Compound	Space group	System	Method	Remark	Result
SrCaTi₂O₆	Cmmm, No. 65	-	DFT-PBE	-	V/N 11.9 A^3/atom
HfPdS₄	P2/m, No. 10	-	rev-vdW-DF2	doubtful: the gap is so narrow that the bands may be crossed or inverted	theoretical lowest direct band-gap energy E_dir 0.485 eV
HgZnTe₂	R3m, No. 160	-	rev-vdW-DF2	without LO-TO splitting	highest phonon wavenumber at q = 0 (without LO–TO splitting) 164 cm-1
PtVSi	P6₃/mmc, No. 194	-	DFT (LDA)	-	theoretical VBM–CBM gap 0.00 eV
Zn₃SeTe₂	C2/m, No. 12	-	DFT-r2SCAN	-	density 6.638 g/cm³; average nearest-neighbor distance 2.671 Å; unit-cell parameter a 20.54 Å; b-axis lattice constant 3.911 Å; c 6.971 Å; cell angle beta (conventional cell) 108.6 degrees
ErCo₄Si	P6̄m2, No. 187	-	MACE-MPA-0 (machine-learned potential)	-	bulk elastic modulus 159 GPa
Pb₂LaNbO₆	Pmm2, No. 25	-2% [001] uniaxial strain	DFT-PBE	-	energy difference ΔE with respect to the unstrained lattice 0.782 meV per atom; σ (uniaxial, tension positive) -0.676 GPa
Sr₂V₄O₉F₂	C2/m, No. 12	-	PBE+U	-	unit-cell parameter a 14.71 Å; b-axis lattice constant 3.889 Å; c 10.11 Å; cell angle beta (conventional cell) 133.0 degrees